When ordered Sr0.2Ca0.8O (C2/m) is calculated with the study of doping limits (r²SCAN, against HSE06's band edges), the p-type doping limit relative to the valence band maximum is 0.07 eV and the E_C − E_F at the n-type doping limit is 0.02 eV.
We ran r²SCAN+rVV10 on In4S(210) surface (I4/m) and found that its E_vac − E_F is 4.27 eV.
We ran r²SCAN on Hf3ZrO (C2/c) and found that its incompressibility is 140 GPa.
When tetragonal double perovskite Ba2YTaO6(001) surface is calculated with r²SCAN, the surface energy per unit area is 1.14 J/m^2.
We ran Boltzmann equation in r²SCAN on BaSr2O3 (P-3m1) and found that its r2SCAN BTE coherent share of κ_lat at room temperature is 6.23 %, its κ_L,max/κ_L,min at room temperature (r2SCAN, BTE) is 1.02, its lattice thermal conductivity along the least conductive direction at room temperature (BTE, r2SCAN) is 4.15 W m⁻¹ K⁻¹, its mean fractional phonon linewidth ⟨Γ/ω⟩ at room temperature from r²SCAN is 3.8 % and its average κ_L at room temperature (BTE, r2SCAN) is 4.21 W m⁻¹ K⁻¹.
When Rb2CdO2 (Pbcn) is calculated with DD-r²SCANH with spin-orbit coupling, the calculated E_g is 3.97 eV.
When Cu2CdGeSeS3 (Cm) is calculated with r²SCAN's bands fitted to HSE06's (with spin-orbit coupling), the input bandgap (HSE06+SOC) is 1.45 eV.
When Li2PdO2 (Immm) is calculated with Boltzmann equation in r²SCAN+rVV10, the r2SCAN BTE coherent share of κ_lat at room temperature is 0.96 %, the κ_L,max/κ_L,min at room temperature (r2SCAN, BTE) is 2.79, the lattice thermal conductivity along the least conductive direction at room temperature (BTE, r2SCAN) is 14.45 W m⁻¹ K⁻¹, the average phonon linewidth-to-frequency ratio at room temperature from the Boltzmann transport equation with r2SCAN is 1.65 % and the average κ_L at room temperature (BTE, r2SCAN) is 24.15 W m⁻¹ K⁻¹.